Computed values

La2Cu3Ge (space group Fmmm) by r2SCAN meta-GGA => V/N 21.5 Å3/atom
Pd6FeMn (space group P4/mmm) by r2SCAN meta-GGA => interband imaginary permittivity ε″ at 3 eV 15, interband imaginary permittivity ε″ at 5 eV 5.2
GaNiLa (space group Pnma) by r2SCAN meta-GGA => unsigned quadrupole coupling constant (QCC) of Ni 6.68 MHz, highest zero-field quadrupole resonance frequency of the Ni nuclei 3.36 MHz, principal EFG component Vzz at the Ga site -4.20 ×10²¹ V/m², Ga-site field-gradient asymmetry parameter 0.05, unsigned quadrupole coupling constant (QCC) of Ga 17.4 MHz, highest zero-field quadrupole resonance frequency of the Ga nuclei 8.69 MHz
Zn4AuPt3Sr2 (space group P-4m2) by r2SCAN meta-GGA => average net Bader charge per Sr atom 1.45 e, average net Bader charge per Pt atom -1.19 e, average net Bader charge per Au atom -0.70 e, average net Bader charge per Zn atom 0.34 e